First-principles data

At the LAK on r2SCAN geometries level, cubic BN (F-43m) doped with Ge on 3.12% of the N sites (2.7×10²¹ cm⁻³) (non-SOC calculation, ordered array of charge-neutral dopants, undoped r2SCAN cell parameters, dopant point group 3m) (remark: not checked against measurements; another form is close in energy, and other methods may prefer it) shows a band velocity relative to the undoped band's, corrected for the dopant array's band folding, valence band, at the level one hole per dopant would reach of 0.83, a spectral weight retained by the unfolded valence band at the level one hole per dopant would reach of 68 %, a Ge orbital weight in the valence band at EF for one hole per dopant of 1.7 % and a share of the band on the replaced atom before doping, valence band, at the level that one hole per dopant would reach of 2.6 %.
According to LAK on r2SCAN geometries, heavily Ge-doped InN (P6₃mc) at a doping level of 8.9×10²⁰ cm⁻³ (2.78% of In replaced) (neutral dopants arranged periodically, fixed undoped r2SCAN cell, without spin-orbit interaction) (remark: not checked against measurements) has a band velocity renormalization v/v_undoped at the Fermi surface (corrected for Brillouin-zone folding) of 1, an unfolded spectral weight at the Fermi wave vector kF of 97 %, a fraction of the band's weight on germanium at the Fermi surface of 1.1 % and a projected weight of the undoped band on the atom to be replaced, at the Fermi surface of 1.1 %.
According to DFT (r2SCAN), GaAs (F-43m) with Al on 1.56% of the Ga sites (3.4×10²⁰ cm⁻³) (periodic array of neutral dopants, at the undoped r2SCAN lattice, no spin-orbit coupling) (remark: not checked against measurements) has a CB group velocity divided by that of the pristine host, corrected for supercell folding and taken at the level one electron per impurity atom would reach of 1, a retained spectral weight (unfolded conduction band, at the level for 1 electron/dopant) of 99 %, a proportion of conduction-band wavefunction weight on Al sites at EF assuming one electron per dopant of 0.3 % and a projection of the pristine host conduction band onto the atom the dopant replaces, at the Fermi energy assuming one electron per dopant of 0.9 %.
At the HSE06 on r2SCAN geometries level, substitutionally Ga-doped MgZnO2 (Pmc21, 12.5% of Zn sites, 2.6×10²¹ cm⁻³) (ordered alloy, periodically repeated neutral dopants, lattice constants fixed at the undoped r2SCAN values, no SOC) (remark: not checked against measurements) shows a band velocity renormalization v/v_undoped at the Fermi surface (corrected for Brillouin-zone folding) of 1.05, an unfolded spectral weight at the Fermi wave vector kF of 97 %, a fraction of the band's weight on gallium at the Fermi surface of 7.0 % and a projected weight of the undoped band on the atom to be replaced, at the Fermi surface of 3.9 %.
According to LAK on r2SCAN geometries, P4̅m2 InAlP2 with Se at 3.4×10²⁰ cm⁻³ on 1.56% of P sites (ordered alloy, periodically repeated neutral dopants, lattice constants fixed at the undoped r2SCAN values, no SOC) (remark: not checked against measurements) has a band velocity renormalization v/v_undoped at the Fermi surface (corrected for Brillouin-zone folding) of 0.99, an unfolded spectral weight at the Fermi wave vector kF of 91 %, a fraction of the band's weight on selenium at the Fermi surface of 2.4 % and a projected weight of the undoped band on the atom to be replaced, at the Fermi surface of 0.6 %.
At the r2SCAN on r2SCAN+rVV10 geometries level, γ-InSe (R3m) with P on 3.12% of the Se sites (5.3×10²⁰ cm⁻³) (bulk layered crystal, periodic array of neutral dopants, site beside 3 In (in its layer's lower half, along z), at the undoped r2SCAN+rVV10 lattice, site symmetry 3m, no spin-orbit coupling) (remark: not checked against measurements; another form is close in energy, and other methods may prefer it) shows a band velocity renormalization v/v_undoped at the Fermi surface (corrected for Brillouin-zone folding) of 0.99, an unfolded spectral weight at the Fermi wave vector kF of 73 %, a fraction of the band's weight on phosphorus at the Fermi surface of 14 % and a projected weight of the undoped band on the atom to be replaced, at the Fermi surface of 2.2 %.
At the DFT (r2SCAN) level, the P-4m2 phase of Si3Ge with tellurium substituted for 3.12% of its germanium atoms (3.8×10²⁰ dopants per cm³) (ordered alloy, periodically repeated neutral dopants, lattice constants fixed at the undoped r2SCAN values, no SOC) (remark: not checked against measurements; the mass is rough, as the band is strongly mixed) shows a band velocity renormalization v/v_undoped at the Fermi surface (corrected for Brillouin-zone folding) of 0.97.
At the TASK on r2SCAN geometries level, the F-43m ZnSe host with iodine incorporated at 3.12% of the selenium lattice positions (6.9×10²⁰ cm⁻³) (neutral dopants arranged periodically, fixed undoped r2SCAN cell, without spin-orbit interaction) (remark: not checked against measurements) shows a band velocity renormalization v/v_undoped at the Fermi surface (corrected for Brillouin-zone folding) of 1, an unfolded spectral weight at the Fermi wave vector kF of 96 %, a fraction of the band's weight on iodine at the Fermi surface of 1.0 % and a projected weight of the undoped band on the atom to be replaced, at the Fermi surface of 1.7 %.
At the DFT (r2SCAN) level, InN (P63mc) with S on 6.25% of the N sites (2.0×10²¹ cm⁻³) (periodic array of neutral dopants, at the undoped r2SCAN lattice, no spin-orbit coupling) (remark: not checked against measurements) shows a band velocity renormalization v/v_undoped at the Fermi surface (corrected for Brillouin-zone folding) of 1, an unfolded spectral weight at the Fermi wave vector kF of 93 %, a fraction of the band's weight on sulfur at the Fermi surface of 1.7 % and a projected weight of the undoped band on the atom to be replaced, at the Fermi surface of 3.7 %.
At the LAK on r2SCAN geometries level, cubic ZnS (F-43m) with Br on 6.25% of the S sites (1.6×10²¹ cm⁻³) (periodic array of neutral dopants, at the undoped r2SCAN lattice, no spin-orbit coupling) (remark: not checked against measurements) shows a band velocity renormalization v/v_undoped at the Fermi surface (corrected for Brillouin-zone folding) of 1.01, an unfolded spectral weight at the Fermi wave vector kF of 90 %, a fraction of the band's weight on bromine at the Fermi surface of 2.4 % and a projected weight of the undoped band on the atom to be replaced, at the Fermi surface of 3.3 %.
According to TASK on r2SCAN geometries, substitutionally Ge-doped MgZnO2 (Pmc21, 6.25% of Mg sites, 1.3×10²¹ cm⁻³) (ordered alloy, periodically repeated neutral dopants, lattice constants fixed at the undoped r2SCAN values, no SOC) (remark: not checked against measurements) has a CB group velocity divided by that of the pristine host, corrected for supercell folding and taken at the level one electron per impurity atom would reach of 0.86, a retained spectral weight (unfolded conduction band, at the level for 1 electron/dopant) of 79 %, a proportion of conduction-band wavefunction weight on Ge sites at EF assuming one electron per dopant of 4.8 % and a projection of the pristine host conduction band onto the atom the dopant replaces, at the Fermi energy assuming one electron per dopant of 0.5 %.
According to LAK on r2SCAN geometries, GaSb (F-43m) with Zn on 3.12% of the Ga sites (5.5×10²⁰ cm⁻³) (periodic array of neutral dopants, at the undoped r2SCAN+rVV10 lattice, no spin-orbit coupling) (remark: not checked against measurements) has a band velocity renormalization v/v_undoped at the Fermi surface (corrected for Brillouin-zone folding) of 1, an unfolded spectral weight at the Fermi wave vector kF of 97 %, a fraction of the band's weight on zinc at the Fermi surface of 1.5 % and a projected weight of the undoped band on the atom to be replaced, at the Fermi surface of 0.8 %.
At the LAK on r2SCAN geometries level, GaN (P63mc) with In on 2.78% of the Ga sites (1.2×10²¹ cm⁻³) (periodic array of neutral dopants, at the undoped r2SCAN lattice, no spin-orbit coupling) (remark: not checked against measurements) shows a CB group velocity divided by that of the pristine host, corrected for supercell folding and taken at the level one electron per impurity atom would reach of 0.99, a retained spectral weight (unfolded conduction band, at the level for 1 electron/dopant) of 98 %, a proportion of conduction-band wavefunction weight on In sites at EF assuming one electron per dopant of 3.3 % and a projection of the pristine host conduction band onto the atom the dopant replaces, at the Fermi energy assuming one electron per dopant of 1.0 %.
At the DFT (r2SCAN) level, the F-43m ZnTe host with lithium incorporated at 1.56% of the zinc lattice positions (2.8×10²⁰ cm⁻³) (regular array of uncharged dopant atoms, r2SCAN+rVV10-optimized cell of the undoped host, spin-orbit effects omitted) (remark: not checked against measurements) shows a band velocity renormalization v/v_undoped at the Fermi surface (corrected for Brillouin-zone folding) of 0.97, an unfolded spectral weight at the Fermi wave vector kF of 96 %, a fraction of the band's weight on lithium at the Fermi surface of 0.3 % and a projected weight of the undoped band on the atom to be replaced, at the Fermi surface of 0.3 %.
According to LAK on r2SCAN geometries, ZnO (P63mc) with H on 1.39% of the O sites (5.9×10²⁰ cm⁻³) (periodic array of neutral dopants, at the undoped r2SCAN lattice, no spin-orbit coupling) (remark: not checked against measurements) has a band velocity renormalization v/v_undoped at the Fermi surface (corrected for Brillouin-zone folding) of 0.93, an unfolded spectral weight at the Fermi wave vector kF of 93 %, a fraction of the band's weight on hydrogen at the Fermi surface of 0.5 % and a projected weight of the undoped band on the atom to be replaced, at the Fermi surface of 0.7 %.
At the DFT (r2SCAN) level, indium-doped α-Ga2O3 (R-3c), 3.12% Ga-site substitution, 1.3×10²¹ cm⁻³ (neutral dopants arranged periodically, fixed undoped r2SCAN cell, without spin-orbit interaction) (remark: not checked against measurements) shows a CB group velocity divided by that of the pristine host, corrected for supercell folding and taken at the level one electron per impurity atom would reach of 1, a retained spectral weight (unfolded conduction band, at the level for 1 electron/dopant) of 99 %, a proportion of conduction-band wavefunction weight on In sites at EF assuming one electron per dopant of 2.9 % and a projection of the pristine host conduction band onto the atom the dopant replaces, at the Fermi energy assuming one electron per dopant of 1.6 %.